DFT results

When Be_Sn in α-elemental tin (1 in 32) is calculated with DFT-r2SCAN, the length of lattice vector a is 6.499 angstrom, the average nearest-neighbor distance at the 4-coordinate dopant site is 2.462 angstrom and the volumetric strain based on volume per atom is -3.098 %.
When Ta_Nb (11-fold site) in pentaniobium trisilicide in Fmmm (1 in 20) is calculated with DFT-r2SCAN, the length of lattice vector a is 9.307 angstrom, the b lattice parameter is 9.310 angstrom, the c is 11.88 angstrom, the average nearest-neighbor distance at the 11-coordinate dopant site is 2.893 angstrom and the volumetric strain based on volume per atom is -0.106 %.
We ran DFT-r2SCAN on Bi_Sn in SrSnGe (strontium tin germanide) in P3m1 (1 in 9) and found that its length of lattice vector a is 4.392 angstrom, its c is 5.331 angstrom, its average nearest-neighbor distance at the 3-coordinate dopant site is 2.873 angstrom and its volumetric strain based on volume per atom is 0.935 %.
We ran DFT-r2SCAN on As_Po in Hg2PoTe in P4/mmm (1 in 8) and found that its length of lattice vector a is 4.340 angstrom, its c is 6.141 angstrom, its average nearest-neighbor distance at the 6-coordinate dopant site is 2.876 angstrom and its volumetric strain based on volume per atom is -1.694 %.
When InAlAsSb in Pmn21 is calculated with DFT-r2SCAN, the length of lattice vector a is 4.340 angstrom, the b lattice parameter is 7.450 angstrom and the c is 7.130 angstrom.
When intermetallic Sc4PtAu2Zn in R-3m is calculated with DFT-r2SCAN, the length of lattice vector a is 4.728 angstrom and the c is 23.29 angstrom.
We ran DFT-r2SCAN on Pb_Na in NaMgLaWO6 in C2/m (1 in 4) and found that its length of lattice vector a is 7.823 angstrom, its b lattice parameter is 7.918 angstrom, its c is 7.863 angstrom, its average nearest-neighbor distance at the 4-coordinate dopant site is 2.624 angstrom and its volumetric strain based on volume per atom is 1.340 %.
When Cd substituting for Au (8-fold site) in Y3MnAu5 in R-3 (1 in 20) is calculated with DFT-PBEsol, the length of lattice vector a is 8.430 angstrom, the c is 17.96 angstrom, the average nearest-neighbor distance at the 2-coordinate dopant site is 2.843 angstrom and the volumetric strain based on volume per atom is 0.566 %.
When F_O in SrCu7O12 (strontium copper oxide) in Im-3 (1 in 24) is calculated with DFT-r2SCAN, the length of lattice vector a is 7.273 angstrom, the average nearest-neighbor distance at the 3-coordinate dopant site is 2.011 angstrom and the volumetric strain based on volume per atom is 0.800 %.
We ran DFT-r2SCAN on K2MnI5 (potassium manganese iodide) in I4mm and found that its length of lattice vector a is 8.500 angstrom and its c is 9.660 angstrom.
We ran DFT-r2SCAN on N_C (site 3 of 4) in Ta5V2C7 (tantalum vanadium carbide) in R-3m (4.76% N) and found that its length of lattice vector a is 3.110 angstrom, its c is 52.93 angstrom, its average nearest-neighbor distance at the 6-coordinate dopant site is 2.275 angstrom and its volumetric strain based on volume per atom is 0.202 %.
When Zr2Pd9Zn in P4/mmm is calculated with DFT-r2SCAN, the length of lattice vector a is 3.989 angstrom and the c is 11.72 angstrom.
We ran DFT-r2SCAN on Sn_Al (10-fold site) in intermetallic Zr2Al3 in Fdd2 (1 in 18) and found that its length of lattice vector a is 9.617 angstrom, its b lattice parameter is 13.99 angstrom, its c is 5.586 angstrom, its average nearest-neighbor distance at the 10-coordinate dopant site is 2.934 angstrom and its volumetric strain based on volume per atom is 0.884 %.
When Ga substituting for Cd (next to 1 Se and 5 Te) in Cd2SeTe in P4/nmm (6.25% Ga) is calculated with r2SCAN+rVV10, the length of lattice vector a is 4.132 angstrom, the c is 11.83 angstrom, the average nearest-neighbor distance at the 6-coordinate dopant site is 2.924 angstrom and the volumetric strain based on volume per atom is -0.450 %.
When Cr2ZnC (chromium zinc carbide) in R-3m is calculated with DFT-r2SCAN, the length of lattice vector a is 2.823 angstrom, the c is 19.11 angstrom, the theoretical density is 6.849 g cm⁻³, the mean NN distance is 2.126 angstrom and the closest atom–atom distance is 1.939 angstrom.
We ran DFT-r2SCAN on Ca6Mg3Cu10Au2Ga9 in C222 (close pair) and found that its length of lattice vector a is 5.959 angstrom, its b lattice parameter is 17.86 angstrom, its c is 10.44 angstrom and its shortest Au–Au distance is 2.980 angstrom.
When Ag substituting for Au (3-fold site) in Sr3Au4Al2 in C2/m (1 in 12) is calculated with DFT-r2SCAN, the length of lattice vector a is 11.63 angstrom, the b lattice parameter is 4.616 angstrom, the c is 9.057 angstrom, the average nearest-neighbor distance at the 3-coordinate dopant site is 2.672 angstrom and the volumetric strain based on volume per atom is 0.311 %.
We ran DFT-r2SCAN on intermetallic Cu2Sn3 in R-3c and found that its length of lattice vector a is 6.817 angstrom, its c is 15.67 angstrom, its theoretical density is 7.633 g cm⁻³, its mean NN distance is 2.557 angstrom and its closest atom–atom distance is 2.495 angstrom.
We ran DFT-r2SCAN on Hf6VAs2 (hafnium vanadium arsenide) in P-62m and found that its length of lattice vector a is 7.363 angstrom, its c is 3.682 angstrom, its theoretical density is 12.22 g cm⁻³, its mean NN distance is 2.745 angstrom and its closest atom–atom distance is 2.602 angstrom.
When Hf_La in LiLa2FeO6 (lithium lanthanum iron oxide) in R-3 (1 in 8) is calculated with DFT-r2SCAN (remark: not the ground state), the length of lattice vector a is 5.455 angstrom, the c is 13.10 angstrom, the average nearest-neighbor distance at the 9-coordinate dopant site is 2.438 angstrom and the volumetric strain based on volume per atom is 0.356 %.
We ran DFT-r2SCAN on Ti8C4O3 in C2/m and found that its length of lattice vector a is 8.568 angstrom, its b lattice parameter is 8.602 angstrom and its c is 6.043 angstrom.
When AgZnTe2 (silver zinc telluride) in I-42d is calculated with DFT-r2SCAN, the length of lattice vector a is 6.279 angstrom, the c is 12.05 angstrom, the theoretical density is 5.990 g cm⁻³, the mean NN distance is 2.657 angstrom and the closest atom–atom distance is 2.630 angstrom.
When a 2D form of AcTlI (actinium thallium iodide) is calculated with DFT-HSE06, the length of lattice vector a is 4.841 angstrom and the thickness excluding van der Waals radii is 8.580 angstrom.
When Hf2S3Se in P3m1 is calculated with r2SCAN+D3(BJ), the length of lattice vector a is 3.660 angstrom and the c is 23.85 angstrom.